r2SCAN run on (310)-oriented cubic Fe3Si surface (space group Pm-3n) finished: surface formation energy = 2.3 J/m2
r2SCAN run on (201)-oriented tetragonal Cr7MnSi16 surface (space group P4/mmm) finished: surface formation energy = 2.2 J/m2
r2SCAN run on (20-21)-oriented hexagonal AlNb2N3 surface (space group P63/mmc) finished: surface formation energy = 2.6 J/m2
r2SCAN run on (11-2)-oriented monoclinic Zr4V3CrAs4 surface (space group Pm) finished: surface formation energy = 1.7 J/m2
r2SCAN run on (010)-oriented orthorhombic La5Rh3Se2 surface (space group Cmmm) finished: surface formation energy = 0.4 J/m2
r2SCAN+rVV10 run on (10-3)-oriented monoclinic As2TeSeS surface (space group P21/m) finished: surface formation energy = 0.2 J/m2
PBEsol run on (001)-oriented orthorhombic Cu3Sn surface (space group Pmma) finished: surface formation energy = 0.9 J/m2
r2SCAN run on (001)-oriented orthorhombic Sc3MnC4 surface (space group Immm) finished: surface formation energy = 2.0 J/m2
r2SCAN+rVV10 run on (104)-oriented tetragonal MgB4O6F2 surface (space group P41212) finished: surface formation energy = 0.9 J/m2
r2SCAN+rVV10 run on (010)-oriented orthorhombic CsNdHgPo3 surface (space group Cmcm) finished: surface formation energy = 0.2 J/m2
r2SCAN run on (001)-oriented monoclinic La3Mg4Sb5O21 surface (space group C2) finished: surface formation energy = 2.0 J/m2
r2SCAN run on (10-11)-oriented trigonal Ga2IrO6 surface (space group P321) finished: surface formation energy = 1.0 J/m2
r2SCAN run on (01-12)-oriented trigonal Th2N2Se surface (space group P-3m1) finished: surface formation energy = 1.0 J/m2
r2SCAN run on (131)-oriented orthorhombic TlAgBiF6 surface (space group Cmmm) finished: surface formation energy = 0.3 J/m2
r2SCAN run on (015)-oriented orthorhombic TaMn2B4 surface (space group Immm) finished: surface formation energy = 2.7 J/m2
r2SCAN run on (10-11)-oriented rhombohedral Mn2Co4Si surface (space group R-3m) finished: surface formation energy = 2.1 J/m2
r2SCAN run on (112)-oriented tetragonal Mn2RhPt surface (space group I4/mmm) finished: surface formation energy = 1.9 J/m2
r2SCAN run on Rh2CoGa (space group Fm-3m), (111) surface finished: surface formation energy = 2.2 J/m2
r2SCAN run on Mo3Al2C (space group P4132), (211) surface finished: surface formation energy = 2.3 J/m2
r2SCAN run on (111)-oriented monoclinic FeNi3Ge4 surface (space group Pm) finished: surface formation energy = 1.4 J/m2
r2SCAN run on (0001)-oriented hexagonal Co3H surface (space group P63/mmc), alt. termination finished: surface formation energy = 1.5 J/m2
r2SCAN run on Ca2RhO5 (space group Pna21), (100) surface finished: surface formation energy = 0.9 J/m2
r2SCAN+rVV10 run on (0001)-oriented rhombohedral K16LiV8Mn7H48 surface (space group R3m) finished: surface formation energy = 0.6 J/m2
r2SCAN+D4 run on S (space group R-3), (11-20) surface finished: surface formation energy = 0.1 J/m2